First-principles data

| formula | symmetry | case | functional | defect formation enthalpy at mid-gap E$_{F}$ under the growth conditions most favourable to the defect [eV] | ΔE$_{f}$ of the interstitial (E$_{F}$ at mid-gap, μ of the pure element) [eV] |
|---|---|---|---|---|---|
| Cu$_{2}$HgSnSe$_{2}$S$_{2}$ | C2, #5 | interstitial Cu (Cu$_{\mathrm{i}}$) | the study of a defect (r2SCAN, against HSE06's band edges) | 0.63 | 0.54 |